Calculated properties

## monoclinic Ag2Mg2TeO6 (space group C2/m, monoclinic)
r²SCAN with spin–orbit coupling results
Seebeck coefficient along the most conductive principal axis at 900 K without doping: -667 μV K⁻¹
intrinsic thermopower along the second most conductive direction at 900 K: -448 μV K⁻¹
Seebeck coefficient S of the undoped material at 900 K along the principal axis of lowest conductivity: -531 μV K⁻¹

## trigonal BaCa2Te3 (space group P-3m1, trigonal)
r²SCAN+rVV10 and r²SCAN results
mean LO phonon frequency ω_LO: 23 meV

## Pt8Al21 (space group I41/a), Pt 4f core level, reference: platinum, in space group 225
r²SCAN results
core-level binding energy referenced to the Fermi level: 73.11 eV
XPS chemical shift: 2.04 eV
initial-state shift: 1.22 eV
screening contribution to ΔE_B: 0.82 eV

## TiAsTe (space group Immm), electrons
r²SCAN with spin–orbit coupling results
remark: The undoped crystal's own electrons and holes change the coefficient by 10 μV/K or more up to 10²⁰ per cm³ at 300 K, up to 10²¹ at 600 K and up to 10²¹ at 900 K, and the second set's often at heavier doping and lower temperature too. Those values, of which some even have their sign reversed, hang on the overlap, and on giving electrons and holes the same relaxation time. r2SCAN can close a real gap. HSE06 gives these bands no gap
S at carrier concentration 1e+18 cm⁻³ and T = 900 K: -22 μV K⁻¹
S at carrier concentration 1e+19 cm⁻³ and T = 900 K: -23 μV K⁻¹
S at carrier concentration 1e+20 cm⁻³ and T = 900 K: -30 μV K⁻¹
S at carrier concentration 1e+21 cm⁻³ and T = 900 K: -71 μV K⁻¹